With hybrid DFT (HSE06), we obtain for Rb₂CePaTe₄ in P2/m a theoretical band gap Eg of 0.00 eV.

Calculations on Ba₂Ag₆ZnGa in R3̄m with DFT (r2SCAN) yield a ħω_p of 3.44 eV, a r.m.s. Fermi speed of 4.93 ×10⁵ m/s, an electrical resistivity times electron MFP of 21.8 ×10⁻¹⁶ Ω m², a minimum plasma frequency of 3.27 eV, a Drude plasma energy (maximum over directions) of 3.52 eV and a figure of merit ρλ along the optimal transport axis of 21.0 ×10⁻¹⁶ Ω m².

With DFT (r2SCAN), we obtain for scandium orthoniobate in Pnc2 a Nb quadrupolar coupling constant CQ (absolute value) of 82.0 MHz and a highest Nb NQR frequency of 12.6 MHz.

Calculations on Ta6Mo5Sb in Immm with DFT (r2SCAN) yield an imaginary dielectric function ε2 (interband only) at 3 eV of 23 and an imaginary dielectric function ε2 (interband only) at 5 eV of 18.

With DFT (r2SCAN), we obtain for La₅YMg₂ in I4/mmm (remark: elastically unstable) a stiffness coefficient c11 of 32.2 GPa, a stiffness coefficient c12 of 36.5 GPa, a stiffness coefficient c13 of 24.5 GPa, a stiffness coefficient c33 of 41.4 GPa, a stiffness coefficient c44 of 23.8 GPa and a stiffness coefficient c66 of 32.7 GPa.

With DFT (r2SCAN), we obtain for silver metagermanate in Cmc2₁ an energy separation between the two highest valence bands of 0.00 eV.

With r2SCAN+rVV10, we obtain for RbAlP₂S₇ in C2 a theoretical minimum vertical gap between the valence and conduction bands of 2.93 eV.

With r2SCAN+rVV10, we obtain for BaSrMgRh in R3m an atomic volume of 36.3 Å³/atom.

Calculations on Na5InCl8 in Cmmm with r2SCAN+rVV10 yield a hole effective mass along the a axis of 1.3 m_e, a b-axis hole effective mass of 7.7 m_e and a hole effective mass along c of 7.8 m_e.

Calculations on Mn₂RhPd in Cmmm with DFT (r2SCAN) yield a logarithmic derivative of the magnetic moment with respect to volume of 0.48 and a bulk modulus B of 152 GPa.

Calculations on K₂Ni₃S₄ in Fddd with DFT (r2SCAN) yield a formation energy from the elements of -0.87 eV/atom.

With DFT (r2SCAN), we obtain for Sc₄Ru₃Ag in P4/mmm an avg. Bader charge (Sc) of 1.50 e, an avg. Bader charge (Ru) of -1.63 e and an avg. Bader charge (Ag) of -1.10 e.

With DFT (r2SCAN), we obtain for SrCaGa₂Sn₂ in P6₃/mmc an average QTAIM atomic volume of Sr of 19.7 Å^3, an average QTAIM atomic volume of Ca of 16.1 Å^3, an average QTAIM atomic volume of Ga of 25.1 Å^3 and an average QTAIM atomic volume of Sn of 38.4 Å^3.

With r2SCAN+rVV10 shifted to the HSE06 gap, we obtain for Ba2LaZnSe5 in Cmc21 an a-axis refractive index at 589 nm of 2.41, a refractive index nb at 589 nm of 3.47 and a refractive index nc at 589 nm of 2.40.

Calculations on MnFeAl2 in Cmmm with DFT (r2SCAN) yield a number of electrons in occupied 3d states per Mn atom of 5.8, a mean energy of the filled manganese 3d states measured from the Fermi level of -2.42 eV, a number of electrons in occupied 3d states per Fe atom of 6.8, a mean energy of the filled iron 3d states measured from the Fermi level of -2.59 eV, a number of electrons in occupied 3p states per Al atom of 2.5 and a mean energy of the filled aluminum 3p states measured from the Fermi level of -3.86 eV.

With r2SCAN+rVV10, we obtain for HoTeI in Pmmn an effective mass of electrons in the layer plane of 0.58 m_e, an n-type DOS effective mass of 1.5 m_e, a NC (300 K) of 4.5e+19 cm^-3, an energy difference between the first and second conduction bands of 0.00 eV, a hole effective mass mh* of 0.52 m_e and a hole eff. mass (in-plane) of 0.35 m_e.

Calculations on HfNb₂Co₉ in R3̄m with DFT (r2SCAN) yield a Hf spin moment magnitude (with SOC) of 0.32 μ_B, a Co spin moment magnitude (with SOC) of 1.69 μ_B and a total spin magnetic moment with spin-orbit coupling of 13.63 μB per formula unit.

With r2SCAN+U+rVV10, we obtain for Na₃VCl₆ in C2 a number of electrons in occupied 3d states per V atom of 3.3, a centre of gravity of the occupied V 3d states with respect to the top of the valence band of -1.80 eV, a number of electrons in occupied 3p states per Cl atom of 5.6 and a centre of gravity of the occupied Cl 3p states with respect to the top of the valence band of -2.17 eV.

With r2SCAN+U, we obtain for CeY₃(BO₃)₄ in R32 a convex hull distance ΔE_hull of 48 meV per atom and a volumetric mass density of 4.22 g/cm³.

Calculations on Ca₂PuI₆ in C2/m with r2SCAN+rVV10 yield a site-projected magnetic moment of Pu of 5.58 μ_B.

Calculations on NbNiAl in Amm2 with DFT (r2SCAN) yield a Fermi-level DOS projected onto Nb 4d orbitals (per eV per Nb atom) of 1.19, a Fermi-level DOS projected onto Ni 3d orbitals (per eV per Ni atom) of 0.71 and a Fermi-level DOS projected onto Al 3p orbitals (per eV per Al atom) of 0.20.

Calculations on YAl₂Sn₂ in Cmcm with DFT (r2SCAN) yield an imaginary dielectric function ε2 (interband only) at 0.5 eV of 146, an imaginary dielectric function ε2 (interband only) at 0.75 eV of 112, an imaginary dielectric function ε2 (interband only) at 1 eV of 75, an imaginary dielectric function ε2 (interband only) at 1.25 eV of 54, an imaginary dielectric function ε2 (interband only) at 1.5 eV of 43 and an imaginary dielectric function ε2 (interband only) at 2 eV of 27.

With r2SCAN+rVV10, we obtain for KCdScBr₆ in P3̄1c an ab-plane effective electron mass of 1.6 m_e.

Calculations on Mg₂PdCu in P4/mmm with DFT (r2SCAN) yield an incompressibility of 90 GPa.

With DFT (r2SCAN), we obtain for Hf₃NbCo₈ in R3m a stiffness coefficient c11 of 314 GPa, a stiffness coefficient c12 of 136 GPa, a stiffness coefficient c13 of 121 GPa, a stiffness coefficient c33 of 331 GPa, a stiffness coefficient c44 of 82.1 GPa and a stiffness coefficient c14 of -18.4 GPa.

Calculations on CaGeSeO₆ in P312 with hybrid DFT (HSE06) yield a theoretical band gap Eg of 4.87 eV.

With r2SCAN+rVV10, we obtain for KLaSiSe₄ in P2₁ a modulus of elasticity in shear of 13.5 GPa, an elastic modulus of 34.0 GPa, a Poisson's ratio of 0.26, a volumetric mass density of 4.31 g/cm³, a bulk modulus B of 23.1 GPa and an A^U of 0.63.

With r2SCAN+rVV10, we obtain for C14H12CdN8S2 in P-1 an avg. Bader charge (Cd) of 1.28 e, an avg. Bader charge (C) of 0.50 e, an avg. Bader charge (N) of -1.20 e, an avg. Bader charge (H) of 0.09 e and an avg. Bader charge (S) of 0.15 e.

Calculations on CaRh2Ga2 in I4/mmm with DFT (r2SCAN) yield a (ρλ)_max (worst transport axis) of 41.6 ×10⁻¹⁶ Ω m².

With DFT (r2SCAN), we obtain for PrNiGe in Pnma a volume-normalized absorption cross section of a small nanosphere in water (400–700 nm) of 13 μm²/μm³ and a volume-normalized absorption cross section of a small nanosphere in water (700–1350 nm) of 6.7 μm²/μm³.

With DFT (r2SCAN), we obtain for LaNiPt in P6̄m2 a Re(ε) at 633 nm of 1.3 and an optical dielectric constant (imaginary part, 633 nm) of 23.

Calculations on MgTaB₄ in Immm with DFT (r2SCAN) yield a modulus of elasticity in shear of 220 GPa, an elastic modulus of 503 GPa, a Poisson's ratio of 0.15, a volumetric mass density of 7.51 g/cm³, a bulk modulus B of 234 GPa and an A^U of 0.17.